Relaxed structures from a DFT study of Fe on In's site at the P core of the 30° Shockley partial in InP (F-43m)

They can include metastable forms and reference structures, such as a clean host or a free molecule. Learned potentials proposed many of the starting structures, and made any amorphous part.

The defect in the dipole's cell (FeIn287P288, charge -2, net moment 3 μB), relaxed in r2SCAN:
576
Lattice="22.3452 -20.4671 0.9988 21.172 20.4671 -0.9253 0 0 16.707" pbc="T T T"
P 13.003 9.786 -0.404
In 27.548 7.224 -0.255
P 27.513 9.778 -0.255
In 15.43 10.628 -0.273
In 29.907 10.658 -0.339
P 17.891 6.386 -0.226
P 25.142 6.374 -0.195
In 20.308 7.227 -0.191
P 20.285 9.782 -0.206
In 22.699 10.634 -0.201
P 15.467 13.192 -0.248
P 22.705 13.188 -0.161
In 17.893 14.043 -0.17
In 25.114 14.055 -0.195
In 25.214 3.819 -0.135
P 17.969 16.6 -0.076
P 25.146 16.6 -0.114
In 20.399 17.471 -0.053
In 15.818 0.435 0.037
In 22.932 0.412 0.024
P 13.485 -0.471 0.137
In 27.994 -2.982 0.236
In 13.511 -3.018 0.294
P 30.528 -7.235 0.394
P 32.975 -3.743 0.37
In 11.163 -6.517 0.494
In 32.947 -6.326 0.486
P 11.19 -4.01 0.524
P 8.734 -7.275 0.625
In 6.356 -2.923 0.742
In 35.417 -2.928 0.85
P 6.502 -0.406 1.038
In 4.155 0.418 1.002
P 42.969 -0.439 1.104
In 40.578 0.422 1.169
P 35.62 -0.395 1.281
P 4.427 2.976 1.255
In 6.916 3.716 1.408
P 6.931 6.321 1.447
In 35.927 3.887 1.52
P 35.968 6.439 1.559
In 9.35 7.181 1.629
P 9.803 -0.51 1.737
P 11.878 2.909 1.728
P 33.52 3.127 1.69
In 31.144 7.293 1.704
P 31.127 9.836 1.732
In 11.789 10.664 1.667
In 14.269 3.813 1.846
P 14.239 6.378 1.765
P 28.761 6.387 1.828
P 16.652 9.784 1.825
In 26.311 10.637 1.84
In 28.824 3.827 1.888
P 21.522 6.376 1.904
In 16.658 7.224 1.852
In 23.933 7.226 1.894
P 23.904 9.78 1.884
In 19.072 10.633 1.881
P 19.095 13.191 1.921
P 26.308 13.185 1.877
In 21.512 14.05 1.937
P 31.263 -0.455 1.979
P 19.178 2.975 1.954
P 26.425 2.969 1.958
In 21.588 3.821 1.969
P 21.576 16.603 2.03
In 23.994 17.479 2.003
P 24.171 -0.443 2.11
In 12.139 0.367 2.137
In 19.33 0.425 2.133
In 26.571 0.414 2.071
P 16.934 -0.425 2.183
P 19.534 -17.483 2.3
In 21.948 -16.627 2.254
P 22.01 -14.065 2.339
In 21.991 -6.395 2.342
P 21.923 -3.839 2.264
In 17.082 -2.978 2.299
In 24.337 -2.996 2.271
In 33.508 0.66 2.332
In 17.201 -13.192 2.399
In 24.433 -13.224 2.35
P 24.447 -10.659 2.376
P 17.199 -10.638 2.428
In 19.609 -9.795 2.378
In 26.871 -9.818 2.423
P 26.855 -7.254 2.388
P 19.579 -7.238 2.359
In 14.74 -6.392 2.448
P 14.692 -3.84 2.405
P 29.23 -3.841 2.358
In 31.651 -2.953 2.394
In 29.277 -6.401 2.462
In 9.905 -2.97 2.487
P 31.725 -10.699 2.565
In 12.369 -9.805 2.567
P 12.347 -7.259 2.609
P 34.162 -7.223 2.601
In 7.531 -6.401 2.719
In 36.597 -6.401 2.829
P 7.541 -3.875 2.778
Fe 7.904 0.39 2.78
P 36.66 -3.84 2.92
In 39.11 -3.008 3.019
P 2.989 -0.437 3.102
P 39.372 -0.458 3.239
In 0.613 0.431 3.163
In 36.983 0.373 3.351
P 8.132 2.694 3.431
P 37.099 2.959 3.572
In 10.493 3.671 3.73
P 10.578 6.282 3.731
In 34.772 7.274 3.665
In 32.379 3.988 3.806
P 32.343 6.516 3.796
In 12.981 7.197 3.833
P 13.003 9.779 3.774
In 29.923 10.671 3.833
In 27.554 7.241 3.917
P 27.523 9.794 3.919
In 15.425 10.633 3.902
P 15.456 13.198 3.93
P 15.517 2.972 3.97
P 30.034 2.967 3.964
In 17.939 3.814 4.027
In 25.213 3.823 4.038
P 17.885 6.374 3.952
P 25.15 6.379 3.979
In 20.302 7.223 3.987
P 20.287 9.782 3.97
In 22.702 10.641 3.975
P 22.723 13.198 4.013
In 17.883 14.042 4.011
In 25.134 14.076 3.976
In 30.121 0.387 4.106
P 22.812 2.97 4.064
P 17.949 16.6 4.113
P 25.217 16.628 4.058
In 20.375 17.466 4.125
P 27.73 -0.453 4.197
P 20.575 -0.438 4.206
In 15.633 0.424 4.231
In 22.968 0.417 4.189
P 23.14 -17.475 4.339
In 25.578 -16.639 4.345
In 20.71 -2.99 4.346
In 18.322 -16.631 4.397
P 25.638 -14.069 4.439
In 20.802 -13.214 4.433
P 23.206 -7.247 4.438
P 18.31 -3.839 4.379
P 25.561 -3.85 4.379
In 27.98 -2.997 4.42
P 13.207 -0.431 4.359
P 18.39 -14.066 4.475
In 28.071 -13.231 4.505
P 20.812 -10.652 4.465
P 28.092 -10.658 4.521
In 15.997 -9.795 4.527
In 23.23 -9.807 4.46
P 15.969 -7.245 4.518
In 18.37 -6.393 4.45
In 25.626 -6.408 4.465
P 32.99 -3.73 4.543
In 13.449 -2.977 4.474
P 13.597 -10.651 4.621
In 30.519 -9.805 4.631
P 30.532 -7.227 4.57
In 11.101 -6.33 4.665
In 32.952 -6.316 4.66
P 11.033 -3.75 4.672
P 8.727 -7.251 4.795
P 6.847 -0.346 4.813
In 6.45 -2.877 4.889
In 35.459 -2.97 5.021
In 4.402 0.412 5.1
In 33.594 0.653 5.131
P 42.889 -0.442 5.29
In 40.504 0.427 5.373
P 4.468 2.979 5.418
In 6.936 3.79 5.412
P 35.84 -0.471 5.484
P 6.936 6.369 5.595
In 35.953 3.896 5.678
P 35.977 6.445 5.741
In 9.361 7.194 5.779
In 11.792 10.67 5.839
P 11.828 2.887 5.914
P 33.564 3.105 5.863
P 14.225 6.356 5.944
In 31.138 7.303 5.902
P 31.125 9.843 5.913
In 14.248 3.785 6.032
In 28.812 3.832 6.03
P 28.755 6.391 6
In 16.648 7.213 6.026
P 16.648 9.777 5.997
In 26.311 10.632 6.015
P 19.186 2.975 6.127
P 26.416 2.969 6.131
In 21.595 3.82 6.144
P 21.525 6.376 6.079
In 23.936 7.224 6.067
P 23.903 9.779 6.059
In 19.069 10.628 6.055
P 19.098 13.187 6.092
P 26.3 13.182 6.057
In 21.515 14.052 6.104
In 24.001 17.493 6.143
P 31.468 -0.382 6.181
P 21.585 16.608 6.192
P 16.959 -0.435 6.276
P 24.145 -0.447 6.301
In 19.351 0.423 6.268
In 26.534 0.414 6.272
In 21.934 -16.623 6.431
P 21.92 -3.841 6.45
P 19.517 -17.48 6.477
P 22.005 -14.061 6.516
In 24.427 -13.212 6.52
P 19.578 -7.238 6.544
In 21.99 -6.397 6.523
P 14.699 -3.855 6.53
P 29.257 -3.817 6.531
In 17.088 -2.986 6.453
In 24.333 -2.998 6.453
In 17.208 -13.189 6.576
P 17.201 -10.635 6.612
P 24.447 -10.648 6.552
In 19.611 -9.794 6.559
In 26.873 -9.807 6.6
P 26.865 -7.242 6.565
In 14.748 -6.407 6.604
In 29.289 -6.383 6.637
In 31.68 -2.908 6.57
In 12.075 0.402 6.551
P 31.729 -10.689 6.738
In 12.37 -9.813 6.701
P 12.35 -7.268 6.692
P 34.161 -7.219 6.777
In 7.524 -6.418 6.897
In 9.919 -3.084 6.907
In 36.595 -6.403 7.018
P 7.516 -3.878 6.977
P 36.648 -3.844 7.128
In 7.635 0.424 7.136
In 39.09 -2.993 7.207
P 3.038 -0.415 7.157
In 0.642 0.431 7.269
P 39.313 -0.441 7.462
In 36.923 0.454 7.606
P 8.088 2.951 7.585
P 9.908 -0.616 7.732
P 37.1 3.01 7.762
In 34.76 7.285 7.841
In 10.543 3.725 7.937
P 10.573 6.316 7.906
P 13.005 9.788 7.948
In 32.364 3.905 7.954
P 32.351 6.459 7.962
In 12.987 7.209 8.009
In 29.905 10.656 8.011
P 15.55 2.975 8.141
P 29.997 3.001 8.129
P 17.892 6.387 8.126
In 27.548 7.223 8.098
P 20.285 9.783 8.147
P 27.512 9.777 8.097
In 15.432 10.629 8.079
P 15.468 13.193 8.105
In 30.175 0.452 8.211
P 22.809 2.966 8.245
In 17.958 3.833 8.198
In 25.215 3.819 8.218
P 25.142 6.374 8.158
In 20.309 7.227 8.162
In 22.698 10.634 8.151
P 22.702 13.188 8.191
In 17.894 14.044 8.182
In 25.11 14.048 8.153
P 25.134 16.598 8.234
P 27.781 -0.436 8.344
P 17.97 16.602 8.277
In 20.398 17.473 8.295
P 20.531 -0.434 8.392
In 15.844 0.439 8.384
In 22.934 0.412 8.377
P 23.148 -17.476 8.504
In 25.582 -16.628 8.49
In 20.694 -2.986 8.524
P 13.509 -0.479 8.481
In 18.334 -16.62 8.583
P 25.636 -14.063 8.605
In 20.805 -13.209 8.612
P 20.818 -10.648 8.643
In 23.234 -9.804 8.639
P 23.213 -7.244 8.615
In 18.357 -6.389 8.629
In 25.633 -6.4 8.641
P 18.288 -3.833 8.558
P 25.574 -3.841 8.554
In 13.537 -3.031 8.644
In 27.994 -2.982 8.589
P 18.394 -14.058 8.655
In 28.069 -13.233 8.67
P 28.091 -10.66 8.698
In 15.982 -9.793 8.705
P 15.95 -7.237 8.699
P 30.528 -7.23 8.747
P 32.975 -3.741 8.723
P 13.571 -10.626 8.799
In 30.517 -9.808 8.805
In 11.171 -6.557 8.836
In 32.948 -6.323 8.838
P 11.217 -4.045 8.843
P 8.73 -7.273 8.967
In 6.355 -2.991 9.085
In 35.418 -2.927 9.203
P 6.41 -0.434 9.211
In 4.073 0.457 9.335
P 42.973 -0.436 9.446
In 40.58 0.423 9.519
P 35.62 -0.394 9.634
P 4.413 2.998 9.603
In 6.874 3.82 9.656
P 6.921 6.384 9.784
In 35.927 3.888 9.873
P 35.968 6.44 9.914
P 9.967 -0.633 9.976
P 33.521 3.127 10.043
In 9.359 7.196 9.969
In 11.793 10.669 10.018
P 11.888 2.92 10.073
P 14.241 6.381 10.117
In 31.144 7.293 10.057
P 31.126 9.837 10.083
In 14.293 3.819 10.199
In 28.824 3.827 10.242
P 28.761 6.387 10.181
In 16.662 7.225 10.205
In 23.934 7.226 10.247
P 16.653 9.786 10.178
P 23.904 9.781 10.237
In 19.073 10.634 10.235
In 26.312 10.634 10.193
P 26.306 13.186 10.228
P 31.263 -0.454 10.332
P 19.18 2.975 10.307
P 26.425 2.969 10.311
In 21.591 3.821 10.322
P 21.523 6.377 10.258
P 19.094 13.192 10.274
In 21.511 14.049 10.29
In 26.572 0.414 10.426
P 21.571 16.605 10.382
In 23.987 17.474 10.352
P 16.941 -0.427 10.535
P 24.171 -0.444 10.464
In 12.236 0.405 10.49
In 19.338 0.425 10.486
In 21.946 -16.625 10.604
P 21.924 -3.839 10.618
In 24.337 -2.996 10.626
P 19.533 -17.483 10.653
P 22.008 -14.064 10.692
In 24.429 -13.219 10.698
P 24.445 -10.655 10.73
In 19.609 -9.795 10.732
P 26.855 -7.25 10.743
P 19.579 -7.238 10.714
In 21.992 -6.395 10.696
P 29.23 -3.84 10.711
In 17.092 -2.98 10.652
In 31.651 -2.953 10.748
In 33.509 0.66 10.686
In 17.201 -13.192 10.753
P 17.199 -10.638 10.782
In 26.868 -9.813 10.777
In 14.745 -6.4 10.801
In 29.278 -6.4 10.816
P 14.702 -3.846 10.759
In 9.96 -3.092 10.83
P 31.726 -10.689 10.917
In 12.372 -9.813 10.92
P 12.351 -7.267 10.961
P 34.163 -7.219 10.954
In 7.535 -6.423 11.07
P 7.556 -3.877 11.129
In 36.598 -6.4 11.181
In 7.816 0.425 11.163
P 36.66 -3.839 11.273
In 39.11 -3.007 11.371
P 2.98 -0.436 11.449
In 0.595 0.431 11.514
P 39.375 -0.457 11.59
In 36.984 0.374 11.704
P 8.132 2.928 11.745
P 37.099 2.96 11.926
In 34.772 7.275 12.021
In 10.589 3.714 12.108
P 10.581 6.306 12.083
P 32.342 6.516 12.149
P 13.004 9.785 12.127
In 32.379 3.987 12.16
In 12.994 7.206 12.19
In 29.924 10.669 12.186
P 15.523 2.971 12.326
P 30.034 2.968 12.318
P 17.886 6.374 12.306
P 25.15 6.38 12.333
In 20.303 7.223 12.341
In 27.555 7.241 12.271
P 20.287 9.781 12.324
P 27.523 9.795 12.273
In 15.428 10.635 12.257
In 22.701 10.637 12.33
P 15.456 13.2 12.283
In 25.13 14.059 12.334
P 22.812 2.97 12.418
In 17.945 3.815 12.381
In 25.214 3.823 12.392
P 22.718 13.194 12.368
In 17.883 14.043 12.365
P 25.195 16.614 12.412
In 22.968 0.417 12.543
In 30.122 0.387 12.46
P 17.947 16.6 12.467
In 20.372 17.467 12.481
P 27.731 -0.453 12.552
P 20.575 -0.438 12.563
In 15.649 0.423 12.587
P 23.135 -17.476 12.693
In 25.565 -16.623 12.699
P 25.561 -3.85 12.735
P 18.31 -3.839 12.736
In 20.711 -2.99 12.702
P 13.219 -0.432 12.714
In 18.322 -16.63 12.751
P 18.39 -14.066 12.829
P 25.631 -14.061 12.794
In 20.802 -13.214 12.787
P 20.812 -10.651 12.82
In 23.23 -9.807 12.816
P 23.206 -7.247 12.793
In 18.37 -6.393 12.805
In 25.627 -6.408 12.822
In 13.463 -2.981 12.827
In 27.981 -2.997 12.775
In 28.06 -13.221 12.867
P 28.091 -10.652 12.878
In 15.997 -9.795 12.882
P 15.968 -7.245 12.875
P 30.532 -7.226 12.924
P 32.99 -3.73 12.897
P 13.596 -10.649 12.98
In 30.519 -9.804 12.987
In 11.11 -6.346 13.025
In 32.952 -6.316 13.014
P 11.05 -3.765 13.043
P 8.729 -7.251 13.152
In 6.442 -2.986 13.268
In 35.459 -2.97 13.374
P 6.743 -0.435 13.367
In 4.306 0.416 13.493
In 33.595 0.653 13.485
P 42.89 -0.442 13.649
In 40.502 0.426 13.727
P 35.842 -0.471 13.838
P 4.449 2.976 13.772
In 6.896 3.798 13.848
In 35.953 3.896 14.032
P 6.933 6.369 13.95
P 35.976 6.446 14.096
In 9.364 7.192 14.149
P 33.564 3.104 14.217
In 11.791 10.669 14.195
P 11.838 2.885 14.279
P 14.226 6.358 14.301
In 31.138 7.304 14.255
P 31.125 9.845 14.267
In 14.258 3.787 14.389
In 28.812 3.833 14.384
P 21.525 6.376 14.433
P 28.755 6.392 14.354
In 16.649 7.214 14.381
In 23.936 7.224 14.421
P 16.648 9.777 14.352
P 23.904 9.778 14.414
In 19.069 10.627 14.41
In 26.312 10.631 14.371
P 19.096 13.186 14.446
P 26.303 13.181 14.414
P 31.469 -0.383 14.536
P 19.186 2.975 14.483
P 26.416 2.969 14.485
In 21.595 3.82 14.499
In 21.513 14.048 14.463
P 21.579 16.603 14.547
In 23.996 17.481 14.515
P 16.956 -0.434 14.64
In 19.348 0.423 14.624
In 26.534 0.415 14.626
P 24.144 -0.447 14.656
P 19.516 -17.481 14.831
In 21.933 -16.623 14.789
P 21.92 -3.841 14.805
In 17.084 -2.986 14.811
In 24.332 -2.998 14.808
P 22.004 -14.061 14.871
In 17.208 -13.189 14.93
In 24.426 -13.212 14.884
P 24.448 -10.649 14.908
In 19.61 -9.793 14.913
P 19.577 -7.237 14.899
P 26.866 -7.246 14.921
In 21.989 -6.397 14.878
P 14.694 -3.851 14.893
P 29.257 -3.819 14.885
In 31.681 -2.909 14.924
In 12.04 0.379 14.9
P 17.2 -10.634 14.967
In 26.875 -9.813 14.964
In 14.746 -6.401 14.96
In 29.289 -6.384 14.993
P 31.727 -10.692 15.092
In 12.369 -9.807 15.061
P 12.348 -7.261 15.062
P 34.16 -7.22 15.131
In 7.531 -6.425 15.265
In 9.922 -3.05 15.273
In 36.594 -6.403 15.372
P 7.529 -3.89 15.359
P 36.648 -3.845 15.482
In 39.09 -2.994 15.562
P 3.022 -0.431 15.551
In 0.634 0.43 15.639
In 7.662 0.414 15.651
P 39.313 -0.441 15.816
In 36.923 0.453 15.96
P 8.087 2.949 15.955
P 9.934 -0.611 16.105
P 37.1 3.009 16.116
In 34.759 7.287 16.195
In 10.55 3.717 16.309
In 32.364 3.906 16.308
P 10.571 6.31 16.266
P 32.351 6.459 16.316
In 12.984 7.208 16.367
P 15.545 2.975 16.5
P 29.997 3.001 16.483
In 30.175 0.452 16.565
P 22.808 2.967 16.599
In 17.953 3.832 16.553
P 20.529 -0.433 16.748
P 27.781 -0.436 16.698
P 23.148 -17.478 16.859
In 18.334 -16.621 16.938
In 25.585 -16.636 16.877
P 18.286 -3.831 16.914
P 25.574 -3.842 16.908
In 20.691 -2.986 16.879
P 18.394 -14.059 17.009
P 25.64 -14.071 16.962
In 20.805 -13.21 16.968
P 20.818 -10.649 16.996
In 23.234 -9.805 16.995
P 23.213 -7.244 16.969
In 18.355 -6.387 16.984
In 25.633 -6.4 16.995
In 28.08 -13.261 17.057
P 28.095 -10.681 17.057
In 15.981 -9.789 17.06
P 15.948 -7.234 17.055
P 13.57 -10.625 17.155
In 30.516 -9.814 17.165
